First-principles data

Compound  Symmetry  Method  Result
cubic Li2CrO4  #227  DFT (r2SCAN)  computed band gap 2.54 eV
TiO3H4F2  P-1  r2SCAN+rVV10  density 2.47 g/cm³; energy above competing phases 56 meV/atom; cohesive energy 4.47 eV/atom